Computed values

Compound & Space group & Case & Functional & Remark & Result \\
\hline
Sc$_2$Mg$_3$Ru & P4/mmm & - & r2SCAN meta-GGA & - & ρ 3.49 g/cm3; decomposition energy (negative if stable) -1 meV/atom; cohesive energy (E$_{coh}$) 3.54 eV/atom; N(E$_F$) 0.41 per eV per atom \\
L12 Ag$_3$In & - & - & r2SCAN meta-GGA & - & compression modulus 92 GPa \\
Mg2FeAlTi2(PO4)6 & R3 & (10-14) surface & r²SCAN+U & - & specific surface energy 0.72 J/m² \\
ilmenite-type zinc tin trioxide & R$\bar{3}$ & - & the Wannier-Mott model (on r²SCAN's masses and permittivity) & by the Wannier-Mott model & computed exciton binding energy included in the optical gap 0.17 eV \\
MnSb$_3$ & Im$\bar{3}$ & (110) surface plane & r2SCAN meta-GGA & - & work function φ 4.48 eV \\
ordered Mg$_{0.75}$Zn$_{0.25}$Te & I$\bar{4}$2m & - & HSE06 hybrid DFT & - & computed energy gap 2.98 eV \\
GaTi$_7$N$_8$ & Fm$\bar{3}$m & - & r2SCAN meta-GGA & - & computed energy gap 0.00 eV \\
Ca2V3O8 & C2/m & u: 8.0, double counting: following, kelvin: 600 & r²SCAN+DMFT at 600 K with U = 8 eV, paramagnetic & - & largest PM-state long-lived site magnetic moment along one axis calculated with DMFT 0.99 μB; largest instantaneous local magnetic moment along one axis from DMFT 1.53 μB \\